* elementary step Ta(CH<sub>3</sub>)Cl<sub>2</sub>* + * → TaCl<sub>2</sub>* + CH<sub>3</sub>* on Al-terminated Al<sub>3</sub>Ta(110): optB88-vdW//rev-vdW-DF2 (remark: the same calculation in rev-vdW-DF2 missed its lab check) activation barrier from the adsorbed reactant 0.59 eV
* PF<sub>3</sub>* → PF<sub>2</sub>* + F* on Ru/Si-terminated RuSi(110) with the CsCl structure: rev-vdW-DF2 (remark: this method missed its lab check) activation barrier from the adsorbed reactant 1.15 eV, energy of the transition state relative to the gas-phase reactant -0.40 eV
* splitting of chemisorbed SiF<sub>3</sub> into adsorbed SiF<sub>2</sub> and a fluorine adatom on Si-terminated C54-type TiSi<sub>2</sub>(111): optB88-vdW//rev-vdW-DF2 (remark: the same calculation in rev-vdW-DF2 missed its lab check; the top lies below the separated reactants or products) activation barrier from the adsorbed reactant 0.47 eV
* the reaction tmm* → CH2C(CH)CH2* + H* on N-terminated ε-TaN(10-11), tmm: trimethylenemethane: rev-vdW-DF2 (remark: this method missed its lab check) activation barrier from the adsorbed reactant 0.90 eV
* dissociation of adsorbed Rh(CH<sub>2</sub>CHCH<sub>2</sub>)<sub>3</sub> into adsorbed Rh(CH<sub>2</sub>CHCH<sub>2</sub>)<sub>2</sub>(CH<sub>2</sub>CHCH) and H on H-precovered Rh(111) (12.7 H atoms per nm²), periodic surface cell of 1.57 square nanometres: optB88-vdW//rev-vdW-DF2 (remark: the same calculation in rev-vdW-DF2 missed its lab check on clean surfaces' barriers) activation barrier from the adsorbed reactant 0.58 eV, energy of the transition state less that on the clean surface, both relative to the gas 0.03 eV
* TiI₃* → TiI₂* + I* on N/Ti-terminated TiN(100): rev-vdW-DF2 (remark: this method missed its lab check; the saddle has no imaginary mode on a rigid slab) activation barrier from the adsorbed reactant 0.61 eV
* the reaction AlClF2* → AlF2* + Cl* on Al/Co-terminated CoAl(110): rev-vdW-DF2 (remark: this method missed its lab check) activation barrier from the adsorbed reactant 0.08 eV, energy of the transition state relative to the gas-phase reactant -1.93 eV
* the reaction AlF3* → AlF2* + F* on W(110): rev-vdW-DF2 (remark: this method missed its lab check) activation barrier from the adsorbed reactant 0.58 eV, energy of the transition state relative to the gas-phase reactant -1.39 eV
* bond scission of adsorbed SiH<sub>2</sub>OH that gives SiHOH* and H* on ruthenium (10-11): RPBE//rev-vdW-DF2 (remark: the barrier may be far too high, as the path may not begin at the reactant's lowest pose) activation barrier from the adsorbed reactant 0.61 eV
* AlBr<sub>2</sub>I* → AlBrI* + Br* on the Al-terminated Al<sub>3</sub>Ti(110) surface: RPBE//rev-vdW-DF2 activation barrier from the adsorbed reactant 0.09 eV, energy of the transition state relative to the gas-phase reactant -1.21 eV
* MoO(OH)* fragmentation step giving MoO* + OH* on an Mo(321) slab: r²SCAN+rVV10//rev-vdW-DF2 (remark: the same calculation in rev-vdW-DF2 missed its lab check) activation barrier from the adsorbed reactant 0.59 eV
* bond cleavage in adsorbed SiH<sub>2</sub> yielding SiH* + H* on the Mo/Si termination of tetragonal MoSi<sub>2</sub>(110): rev-vdW-DF2 (remark: this method missed its lab check; only an estimate, as no saddle converged) activation barrier from the adsorbed reactant 0.10 eV
* IrO(CH<sub>2</sub>CHCH<sub>2</sub>)* fragmentation step giving IrO* + CH<sub>2</sub>CHCH<sub>2</sub>* on an Ir(211) slab: rev-vdW-DF2 (remark: this method missed its lab check) activation barrier from the adsorbed reactant 0.29 eV
* Si<sub>2</sub>Cl<sub>6</sub>* ⟶ SiCl<sub>2</sub>SiCl<sub>3</sub>* + Cl* at the Ni-terminated (100) facet of δ-phase Ni<sub>2</sub>Si (lattice constants b < a < c): optB88-vdW//rev-vdW-DF2 (remark: the same calculation in rev-vdW-DF2 missed its lab check; the saddle is mainly another motion than the bond's breaking) activation barrier from the adsorbed reactant 0.31 eV, energy of the transition state relative to the gas-phase reactant -0.88 eV
* the reaction CH2CHCH2O* → CHCHCH2O* + H* on Co(0001): rev-vdW-DF2 (remark: this method missed its lab check) activation barrier from the adsorbed reactant 0.56 eV
* SiHF* → SiH* + F* on the Si-terminated NiSi<sub>2</sub>(111) surface: rev-vdW-DF2 (remark: this method missed its lab check) activation barrier from the adsorbed reactant 0.65 eV